| Formula | Case | Theory | Remark | Stable charge across the gap of Si [e] |
|---|---|---|---|---|
| a Si dangling bond (backed by two O and one Si) with added S near the interface of SiO2 on Si(110) | 1.4 Å into the amorphous SiO2 from interface 1 | r2SCAN meta-GGA | one site in one model; shallow levels aren't counted; a lower structure may be missing; the passivant also bonds to other atoms | -1 |